Simulation summary

r²SCAN gives CS$_2$ (P4$_2$/mnm) (at 0.5 GPa) (remark: doubtful) a conduction-band effective mass of 1.08 m_0.

r2SCAN+D4 predicts that BSe (R-3m) (at 1 GPa) has a conduction-band effective mass of 0.33 m_0.

HSE gives Sr2CdZnO2Se2 (P3m1) (on the lattice of Sr2CdZnO2S2) a conduction-band effective mass of 0.23 m_0.

GGA-PBEsol gives CaSiN$_2$ (I$\bar{4}$2d) a conduction-band effective mass of 1.31 m_0.

r2SCAN+D3(BJ) predicts that Al$_2$Se$_3$S$_2$ (Cm) (cell parameters taken from In$_2$Se$_3$S$_2$) has a conduction-band effective mass of 0.32 m_0.

LDA predicts that the tin tungsten oxide SnWO$_5$ (C2) (under uniaxial strain of +2% in the [010] direction) has a conduction-band effective mass of 1.24 m_0.

r²SCAN gives InBN$_2$ (R3m) a conduction-band effective mass of 0.19 m_0.

vdW-DF2 gives the potassium silver oxide KAgO$_2$ (C2/m) a conduction-band effective mass of 0.88 m_0.

GGA-PBEsol gives the lead oxide Pb$_3$O$_4$ (Pbam) (biaxial ε$_∥$ = -0.5%, (001) plane) a conduction-band effective mass of 0.57 m_0.

r²SCAN predicts that the scandium indium oxide Sc$_3$InO$_6$ (R3) has a conduction-band effective mass of 0.60 m_0.

TPSS predicts that ordered In$_{0.1}$Ga$_{0.1}$Al$_{0.8}$As$_{0.4}$P$_{0.6}$ (Pm) (remark: doubtful) has a conduction-band effective mass of 0.34 m_0.

r²SCAN gives Ba2ZrPdO6 (Fm-3m) (remark: doubtful) a conduction-band effective mass of 0.38 m_0.

TASK predicts that CdHg$_2$SSe$_2$ (Imm2) has a conduction-band effective mass of 0.07 m_0.

r²SCAN gives delafossite LaCuO$_2$ (R$\bar{3}$m) (+3% biaxial (11$\bar{2}$0) strain at constant perpendicular cell length) a conduction-band effective mass of 0.85 m_0.

GGA-PBEsol gives C$_4$H$_7$I$_2$NTe$_2$ (Cc) (remark: doubtful) a conduction-band effective mass of 1.88 m_0.

GGA-PBEsol gives Pb2Hg2S3Te (R3m) (remark: doubtful: the gap is so narrow that the bands may be inverted) a conduction-band effective mass of 0.12 m_0.